Computed values

Within EAM (force field), AlCu (Pm3̄m) is found to have an energy per atom referenced to the P1̄ structure of 71.53 meV atom⁻¹.
Within DFT (PBE), Al₂SiO₅ (Cmcm) (remark: doubtful: it includes the strain energy of another functional's geometry) is found to have an energy per atom referenced to the P1̄ structure of 85.39 meV atom⁻¹.